First-principles data

Crystal & Space group & Theory & Formation energy from the elements [eV atom⁻¹] \\
\hline
Ta6O13(TeO3)2 & P6_3/m & r2SCAN+rVV10 & -2.69 \\
KNiSnS3 & P2_1/m & r2SCAN & -0.74 \\
HfFeC & P-62m & r2SCAN & -0.28 \\
Mg2CoCr3S8 & R-3m & r2SCAN & -1.11 \\
CsMgP & P4/nmm & r2SCAN+rVV10 & -0.81 \\
C16H11NO3 & P-1 & r2SCAN+rVV10 & -0.12 \\
CaAg2Au10 & Fmmm & r2SCAN & -0.18 \\
La2AsP & P4/mmm & r2SCAN+rVV10 & -1.82 \\